First-principles data

tetragonal Ruddlesden-Popper Hf₂Sr₃O₇ in I4/mmm (-0.8% isotropic strain within the (001) plane) was studied in PBE, where its electron effective mass equals 0.51 electron masses. Within r2SCAN+rVV10, hexagonal CsMgCl3 in P63/mmc (+0.75% uniaxial strain along [0001]) is found to have an electron effective mass of 0.37 electron masses.